DFT results

compound & system & theory & remark & lower end of the band's harmonic frequency range [cm⁻¹] & position of the band's highest-lying mode in the harmonic approximation [cm⁻¹] \\
\hline
W(110) (clean) & band of the symmetric C-H stretch of CH3 bonded to C (2 modes per cell) at the reacting site after the step Ru(dmbd)(CO)3 → Ru(dmbd)(CO)2* + CO* (dmbd = 2,3-dimethylbutadiene), cell covering 1.1 square nanometres & r2SCAN+rVV10 & such values missed their lab check in r2SCAN+rVV10; the product may have lower forms & 2981 & 3003 \\